| formula | symmetry | system | theory | remark | result |
|---|---|---|---|---|---|
| monoclinic BiGeLa₄Te₂ | #10 | In substituting for Bi, on 1 of 4 sublattice sites | DFT-LDA | - | density of states within about 0.4 eV of the Fermi level 0.360 states/eV per atom |
| tetragonal Co₂N₂Sr | #140 | (100) surface plane, 9.0 Å thick layer | GGA-PBEsol | - | work function 3.54 eV |
| PbBi2Se4 | C2/m | - | r²SCAN+rVV10 | - | lattice constant a 7.272 Å; lattice constant b 4.197 Å; lattice constant c 13.57 Å; density 7.672 g/cm³; mean distance to the nearest neighbour 2.940 Å; mean distance from Se to its 3 nearest neighbours 2.954 Å |
| tetragonal AgGaO₄Zn₂ | #121 | (100) surface plane, 7.2 Å thick layer | HSE | - | calculated smallest direct gap 2.168 eV |
| tetragonal MgPd₉Ti₂ | #123 | neutral Mg antisite on the Pd site (site 4 of 4), 48-atom cell, μi = μi(pure element) | r²SCAN+SOC | doubtful: it includes the strain energy of another functional's geometry | defect formation energy -0.59 eV |
| monoclinic MoSe₃Te₅W₃ | #8 | Bi substituting for Se (site 3 of 3), on 1 of 6 sublattice sites | rVV10 | doubtful: the moment doesn't fit the electron count, so bands are partly filled on this k-mesh | net spin moment of the cell 0.501 μB; largest spin moment on one atom 0.122 μB |
| Cd2Mg3ZnS6 | Pm | - | B3PW91 | doubtful: it includes the strain energy of another functional's geometry | energy of mixing from CdZn2S3 and CdMg2S3 in the R3m structure 2.655 meV/atom |
| tetragonal GaMg₈ | #139 | - | SOGGA | doubtful: it includes the strain energy of another functional's geometry | energy of formation -0.02 eV per atom |
| trigonal CMoN₄Nb₄ | #156 | vanadium substituting for Nb (site 2 of 4), on 1 of 16 sublattice sites | TM | - | density of states within about 0.4 eV of the Fermi level 0.186 states/eV per atom |
| monoclinic AlB₂NSb₂ | #8 | - | TPSS | - | calculated band gap 0.00 eV |
| stannite Cu₂GeTe₄Zn | - | Pb substituting for Cu, on 1 of 8 sublattice sites | r²SCAN | - | substitution energy 1.24 eV |
| triclinic C₂CrN₄Ti₅ | #1 | neutral Ti vacancy (site 1 of 5), 24-atom cell, μi = μi(pure element) | PET-OMat-S (machine-learned potential) | - | defect formation energy 4.94 eV |
| monoclinic BaCa₃La₂Nb₂O₁₂ | #6 | - | HSE | - | volume 14.7 Å³ per atom |
| monoclinic BrCaI₂Rb | #11 | Te substituting for Br, on 1 of 6 sublattice sites | DFT-LDA | - | net spin moment of the cell 1 μB; largest spin moment on one atom 0.808 μB |
| trigonal AlGe₂MgY | #156 | - | HSE12 | - | density of states within about 0.4 eV of the Fermi level 0.095 states/eV per atom |
| tetragonal BeCdSe₂ | #122 | (110) surface plane, 4.0 Å thick layer | r²SCAN | - | ionization potential 6.47 eV |